Crystal	Space group	System	Method	Result
Na₂HfO₃(131) surface	C2/m, monoclinic	-	r²SCAN+rVV10	E_surf 1.0 J/m²
Ta₃S	P4/nmm, tetragonal	-	r²SCAN+rVV10	atomic volume 17 A^3/atom
Sc₂₆Zn₂₇	Pm3̄m, cubic	no spin	r2SCAN	ρ 4.92 g/cm³; atomization energy per atom 3.10 eV/atom; total DOS at the Fermi energy 0.758 per eV per atom
GeIr₂O₆	Pmma, orthorhombic	-	HSE06	ρ 10.04 g/cm³; decomposition energy ΔEd (compound minus competing phases) 40 meV/atom